CoNi$_{2}$Si [Fm$\bar{3}$m, cubic] by GGA-PBEsol (remark: doubtful: the cell is unstable against strain in DFT) -> c$_{11}$ 183.2 GPa, c$_{12}$ 249.8 GPa, c$_{44}$ 125.1 GPa